Calculated properties

crystal	space group	method	remark	net magnetic moment μ [Bohr magnetons per atom]
strontium copper sulfide SrCu$_{2}$S$_{2}$	P$\bar{3}$m1	HSE06	-	0.0
KRaHgAs	F-43m	r²SCAN+rVV10	-	0.0
copper vanadium oxide CuVO$_{2}$	C2/m	r²SCAN+U	the magnetic order is undecided	0.0
BeSiN$_{2}$	R3m	r2SCAN	-	0.0
radium strontium lead telluride RaSr$_{2}$PbTe$_{4}$	Pmmm	r2SCAN	-	0.0
MgTeS$_{3}$	R3c	r²SCAN+rVV10	-	0.0
BaGeP2	I-42d	HSE06+D3	-	0.0
calcium actinium antimonide CaAcSb$_{2}$	P6$_{3}$/mmc	r2SCAN	-	0.0
Ti-Co-Bi compound TiCoBi	F$\bar{4}$3m	r2SCAN	-	0.0
LiCaPO$_{4}$	P31c	PBEsol	-	0.0
Sc$_{2}$SiS	R$\bar{3}$m	r2SCAN	-	0.0
InSb$_{2}$O$_{6}$	P$\bar{3}$1m	r²SCAN+rVV10	-	0.0